* CsLuTi2O6 [#38]: DFT (PBE) formation energy -2.88 eV atom⁻¹
* Zn4S2SeTe [Pmm2], -3% biaxial strain in the (010) plane: DFT (PBEsol) mean atomic volume 21.3 Å³/atom
* W3MoGeSi7 [#38]: PET-OMat-S (machine-learned potential) (remark: without LO-TO splitting) maximum zone-center phonon frequency (no LO-TO splitting) 425 cm-1
* spinel CdAl2O4 [Fd-3m], +1.6% uniaxial strain along [001]: DFT (PBEsol) (remark: doubtful) reciprocal of the direction-averaged inverse hole effective mass 0.996 m₀
* Bi2SbTe3 [#156], (0001) biaxial strain, ε∥ = +2%, ε⊥ = 0: RPBE+D3 (remark: doubtful: the gap is so narrow that the bands may be crossed or inverted) theoretical VBM–CBM gap 0.06 eV
* rhombohedral potassium iodate [#160], initial space group R3m: DFT (r2SCAN) (remark: doubtful) mean nearest-neighbor separation 2.044 Å, lattice constant c 7.865 Å, min. NN distance for K 2.947 Å
* InNbP2Cl2 [P2/m]: PBE+D3(BJ) mass density 4.282 g/cm³, mean nearest-neighbor separation 2.525 Å, unit-cell parameter a 5.964 Å, b lattice parameter 3.202 Å, lattice constant c 6.934 Å, lattice angle β of the conventional cell 94.04 degrees
* rhombohedral BiAlO3 [#161], +2.4% uniaxial strain parallel to [0001]: PW91 effective mass of electrons 0.41 m₀